Computed values

Q: What does DFT-r2SCAN give for intermetallic Ta$_{3}$W (Pm-3n)?
A: The energy of formation is 0.0 eV/atom.